DFT (r2SCAN) run on AlCs2KP2 in Ibam, No. 72 finished: theoretical density = 3.36 g/cm³, energy relative to competing phases = -14 meV/atom, cohesive energy = 2.74 eV per atom
r²SCAN+U run on Ra4FeO5 in Cmcm finished: theoretical density = 8.03 g/cm³, energy relative to competing phases = 22 meV/atom
DFT (PBE) run on H3KNi in Pm-3m, No. 221 finished: theoretical density = 3.46 g/cm³, energy relative to competing phases = 182 meV/atom, cohesive energy = 2.49 eV per atom, density of states at the Fermi level = 0.22 per eV per atom
DFT (PBE) run on kosmochlor (CrNaO6Si2) finished: theoretical density = 3.48 g/cm³, energy relative to competing phases = 7 meV/atom, cohesive energy = 5.76 eV per atom; vs measured: density 3.592 g/cm³ (ureyite, C-centered clinopyroxene, from unit cell)
DFT (r2SCAN) run on Li2RhO3 in C2/m finished: theoretical density = 5.15 g/cm³, energy relative to competing phases = -11 meV/atom, cohesive energy = 4.44 eV per atom, density of states at the Fermi level = 0.35 per eV per atom
r²SCANh run on CuCo3S4 in I-42m finished: theoretical density = 4.22 g/cm³
r²SCAN+rVV10 run on Th3PaSb5 in P63/mcm finished: theoretical density = 10.12 g/cm³, energy relative to competing phases = 73 meV/atom, cohesive energy = 5.36 eV per atom, density of states at the Fermi level = 0.68 per eV per atom
DFT (r2SCAN) run on PbTiF6 in R-3m finished: theoretical density = 5.79 g/cm³, cohesive energy = 4.88 eV per atom